First-principles data

| Compound | Symmetry | Method | Magnetic moment per atom [Bohr magnetons per atom] |
|---|---|---|---|
| YSnBr | P4/nmm | r2SCAN | 0.00 |